Calculated properties

When the reaction Ti(N(CH3)2)2Cl2* → Ti(CH3NCH2)(N(CH3)2)Cl2* + H* on Al-terminated Al3Ti(110) precovered with 17.1 Al per nm² (1.4 nm² cell) is calculated with harmonic transition-state theory on rev-vdW-DF2 (remark: this method missed its lab check on clean surfaces' barriers; may be too fast, as any rise to the separated fragments isn't counted), the log10 of the forward rate constant in s⁻¹ (200 °C) is 1.3, the log10 of the forward rate constant in s⁻¹ (300 °C) is 3.3, the log10 of the forward rate constant in s⁻¹ (400 °C) is 4.7 and the log10 of the reaction probability per collision from the gas (300 °C) is -8.4.